DFT results

1. bare TiN(100) versus methylated amorphous SiO2 (a model of SiOCH), with 2.8 Si-CH3 and 1.4 OH per nm², initial uptake of bis(ethylcyclopentadienyl)ruthenium after the inhibitor butylphosphonic acid (100 Pa; a full layer wherever it stays), precursor gas at 10 Pa: transition-state theory on optB88-vdW//r²SCAN+rVV10 (no better than guessing on published processes) (remark: r2SCAN+rVV10 missed its lab check on sticking probabilities; first steps on ideal surfaces, not a film's selectivity; one patch of a glass that a learned potential made; the slab may have a lower form; this approach missed its lab check on selectivity; uptake on TiN(100) may be too low) log₁₀ of the uptake-rate ratio of TiN(100) to SiOCH at 150 °C -94.2, log₁₀ of the uptake-rate ratio of TiN(100) to SiOCH at 250 °C -76.4, log₁₀ of the uptake-rate ratio of TiN(100) to SiOCH at 350 °C -64.2